Computed values

formula  system  theory  density of states within about 0.2 eV of the Fermi level [states/eV per atom]
C15 lanthanum dialuminide  at 1.5 GPa  PBEsol+D3(BJ)+SOC  0.614